According to r²SCAN+rVV10, YRh3B2 (P6/mmm) has a maximum plasma energy ħω_p of 7.54 eV and an ωp,max/ωp,mid of 2.6.
At the r²SCAN+rVV10 level, Ca2ZnN (No. 63) shows a maximum plasma energy ħω_p of 4.00 eV and an ωp,max/ωp,mid of 1.2.
According to r²SCAN+rVV10, PdV2S6 (No. 12) has a maximum plasma energy ħω_p of 3.42 eV and an ωp,max/ωp,mid of 3.0.
According to r²SCAN+rVV10, LaIr2B2 (Fddd) has a maximum plasma energy ħω_p of 4.50 eV and an ωp,max/ωp,mid of 1.3.
According to r²SCAN+rVV10, NdCo4B4 (No. 86) has a maximum plasma energy ħω_p of 2.63 eV and an ωp,max/ωp,mid of 2.3.
At the r²SCAN+rVV10 level, Pr2Os3Rh3B4 (P6/mmm) shows a maximum plasma energy ħω_p of 4.79 eV and an ωp,max/ωp,mid of 2.1.
At the r²SCAN+rVV10 level, CsKNi3As3 (No. 38) shows a maximum plasma energy ħω_p of 4.73 eV and an ωp,max/ωp,mid of 5.0.
According to r²SCAN+rVV10, PdSeBr (No. 131) has a maximum plasma energy ħω_p of 7.38 eV and an ωp,max/ωp,mid of 5.9.
According to r²SCAN+rVV10, La6Ge2I7 (No. 12) has a maximum plasma energy ħω_p of 2.83 eV and an ωp,max/ωp,mid of 3.2.
According to r²SCAN+rVV10, NaLaRhH6 (No. 216) has a maximum plasma energy ħω_p of 2.83 eV and an ωp,max/ωp,mid of 1.0.
According to r²SCAN+rVV10, YAgHg (P-6m2) has a maximum plasma energy ħω_p of 4.74 eV and an ωp,max/ωp,mid of 1.2.
At the r²SCAN+rVV10 level, Ba5CdSb2 (No. 140) shows a maximum plasma energy ħω_p of 1.79 eV and an ωp,max/ωp,mid of 1.6.
According to r²SCAN+rVV10, MoTcTe2 (No. 6) has a maximum plasma energy ħω_p of 2.63 eV and an ωp,max/ωp,mid of 4.0.
According to r²SCAN+rVV10, ZrNiAl (No. 189) has a maximum plasma energy ħω_p of 4.68 eV and an ωp,max/ωp,mid of 4.2.
According to r²SCAN+rVV10, LaPtH3 (No. 63) has a maximum plasma energy ħω_p of 6.09 eV and an ωp,max/ωp,mid of 1.3.
According to r²SCAN+rVV10, PrRh2IrB2 (No. 191) has a maximum plasma energy ħω_p of 7.14 eV and an ωp,max/ωp,mid of 2.4.
At the r²SCAN+rVV10 level, Cs2NiP (P-6m2) shows a maximum plasma energy ħω_p of 4.97 eV and an ωp,max/ωp,mid of 8.3.
At the r²SCAN+rVV10 level, La3ScSb3Te2 (No. 193) shows a maximum plasma energy ħω_p of 4.30 eV and an ωp,max/ωp,mid of 3.3.
According to r²SCAN+rVV10, Sr3GeN (Cmcm) has a maximum plasma energy ħω_p of 4.20 eV and an ωp,max/ωp,mid of 11.3.
At the r²SCAN+rVV10 level, KBaGe6 (No. 187) shows a maximum plasma energy ħω_p of 9.47 eV and an ωp,max/ωp,mid of 4.8.
At the r²SCAN+rVV10 level, CsCu2Ti2Te8 (No. 8) shows a maximum plasma energy ħω_p of 3.32 eV and an ωp,max/ωp,mid of 1.3.
According to r²SCAN+rVV10, Zr5TlSb2 (No. 140) has a maximum plasma energy ħω_p of 3.80 eV and an ωp,max/ωp,mid of 2.2.
According to r²SCAN+rVV10, Sr2ZnGeN (No. 11) has a maximum plasma energy ħω_p of 4.07 eV and an ωp,max/ωp,mid of 4.7.
At the r²SCAN+rVV10 level, La2GeCl2 (No. 12) shows a maximum plasma energy ħω_p of 3.34 eV and an ωp,max/ωp,mid of 3.2.